r2SCAN predicts that Li2Pd3As2O12 (No. 10) has a magnetic moment per atom of 0.00 μB/atom.
r2SCAN gives B4 magnesium sulfide a magnetic moment per atom of 0.00 μB/atom.
r²SCAN+U gives Ba4Fe3NbO12 (No. 166) a magnetic moment per atom of 0.00 μB/atom.
r2SCAN predicts that YSc2Ge (No. 123) has a magnetic moment per atom of 0.00 μB/atom.
r2SCAN gives rubidium oxide (No. 194) a magnetic moment per atom of 0.00 μB/atom.
r2SCAN predicts that CaAl2O(BO3)2 (No. 155) has a magnetic moment per atom of 0.00 μB/atom.
r2SCAN predicts that Tb2AuCd (No. 123) (remark: 4f moments left out) has a magnetic moment per atom of 0.00 μB/atom.
r2SCAN gives NiPdAl3 (No. 164) a magnetic moment per atom of 0.00 μB/atom.
r2SCAN gives ZrBeB (No. 187) a magnetic moment per atom of 0.00 μB/atom.
r2SCAN predicts that ordered CsGa0.5Al0.5H2 (No. 11) has a magnetic moment per atom of 0.00 μB/atom.
r2SCAN predicts that cobalt phosphosulfide (No. 31) has a magnetic moment per atom of 0.00 μB/atom.
r2SCAN predicts that germylsodium (No. 198) has a magnetic moment per atom of 0.00 μB/atom.